Computed values

1. ferroelectric orthorhombic zirconium(IV) oxide, under biaxial strain of -1% in the (001) plane: r2SCAN+rVV10 (remark: doubtful) electron band mass 1.24 m₀
2. pyrochlore lutetium dititanate [#227]: PBEsol electron band mass 0.94 m₀
3. silver aluminum ditelluride [#122], under biaxial strain of +0.8% in the (001) plane: r2SCAN electron band mass 0.13 m₀
4. Zn4InAlO7 [#194]: LDA electron band mass 0.21 m₀
5. α-disodium disulfide, under biaxial strain of +1% in the (0001) plane: GLLB-SC electron band mass 0.42 m₀
6. SiO2 [P6222]: SCAN electron band mass 0.52 m₀; vs lab value: SiO2 (amorphous): electron mass = 0.5 m_e (film, tunnelling effective mass, thermally grown thin oxide, Fowler-Nordheim tunnelling)
7. LaYAl2O6 [P4/mmm]: PBEsol electron band mass 0.49 m₀
8. YInN2 [#166]: revTPSS electron band mass 0.16 m₀